Calculated properties

Formula  Space group  Functional  Remark  Result
ScAgSi  P2_1/m, #11  r2SCAN  -  V/N 17.7 Å^3/atom
SnP2  Cmmm  r2SCAN  -  interband contribution to ε2 at 3 eV 10; interband contribution to ε2 at 5 eV 11
C16H10N4O8Zn2  P21/c  r2SCAN+rVV10  -  main component Vzz of the EFG tensor at Zn -2.98 ×10²¹ V/m²; Zn quadrupolar asymmetry parameter ηQ 0.56; modulus of the zinc nuclear quadrupole coupling e²Qq/h 8.78 MHz; highest-frequency Zn NQR line 2.50 MHz
Na2SnGeP2  P3m1, #156  r2SCAN+rVV10  -  main component Vzz of the EFG tensor at Sn -17.0 ×10²¹ V/m²; Sn quadrupolar asymmetry parameter ηQ 0.00; main component Vzz of the EFG tensor at Ge -10.7 ×10²¹ V/m²; Ge quadrupolar asymmetry parameter ηQ 0.00; modulus of the germanium nuclear quadrupole coupling e²Qq/h 50.6 MHz; highest-frequency Ge NQR line 8.43 MHz
C9H6Cl4N4O2  P-1, #2  r2SCAN+rVV10  -  H–N nearest-neighbor distance 1.01 Å; C–H nearest-neighbor distance 1.08 Å; C–O nearest-neighbor distance 1.22 Å; closest C–C contact distance 1.34 Å; C–N nearest-neighbor distance 1.35 Å; C–Cl nearest-neighbor distance 1.68 Å
LaPt3Ga2  P6/mmm, #191  r2SCAN  -  interband contribution to ε2 at 0.5 eV 38; interband contribution to ε2 at 0.75 eV 43; interband contribution to ε2 at 1 eV 29; interband contribution to ε2 at 1.25 eV 19; interband contribution to ε2 at 1.5 eV 12; interband contribution to ε2 at 2 eV 12
SrZrO3 (strontium zirconium trioxide)  P4mm, #99  r2SCAN+SOC  -  SOC-induced valence-band spin splitting 0.00 meV; spin splitting of the conduction band 0.00 meV; conduction-band spin-splitting coefficient α 0.08 eV Å
Sr2Au3Bi  Fmmm, #69  r2SCAN  -  width of the hyperbolic frequency range 0.15 eV; mean ε2 over 800–2500 nm (interband only, no Drude term) 22
Rb2Zr6O13  C2/m, #12  r2SCAN  -  formation energy relative to the convex hull 15 meV/atom; E_coh 6.89 eV per atom; calculated density 4.61 g/cc
Ni4GaB  Immm, #71  r2SCAN  -  reflectivity at 450 nm 42 %; reflectivity at 550 nm 57 %; reflectivity at 633 nm 62 %; reflectivity at 650 nm 63 %
BaPd3Zn2  P6/mmm, #191  r2SCAN  metallic, and in good metals electrons carry most of the heat  electron thermal conductivity ke at 300 K (WF law) 74 W/(m K); B/G 2.19; longitudinal acoustic velocity 4.27 km/s; sound velocity vT (shear mode) 2.28 km/s; average elastic wave velocity vm 2.55 km/s; Debye temp. 284 K; minimum phonon thermal conductivity 0.69 W/(m K)
Ca3Ni6SiB2  R-3m, #166  r2SCAN  -  average Bader charge of Ca 1.29 e; average Bader charge of Ni -0.41 e; average Bader charge of Si -0.77 e; average Bader charge of B -0.33 e
AsBr5Cl6  P-1, #2  r2SCAN+rVV10  -  V/N 28.6 Å^3/atom
Ba3PdSn3  C2/m  r2SCAN  -  average Bader charge of Ba 1.20 e; average Bader charge of Pd -0.93 e; average Bader charge of Sn -0.89 e
Ti3Ir2Pd  P4/mmm, #123  r2SCAN  -  formation energy -0.82 eV per atom
NaAc2InTe4  P2/m, #10  r2SCAN+rVV10  -  main component Vzz of the EFG tensor at Na 0.035 ×10²¹ V/m²; Na quadrupolar asymmetry parameter ηQ 0.53; modulus of the sodium nuclear quadrupole coupling e²Qq/h 0.087 MHz; highest-frequency Na NQR line 0.045 MHz; main component Vzz of the EFG tensor at In 0.099 ×10²¹ V/m²; In quadrupolar asymmetry parameter ηQ 0.24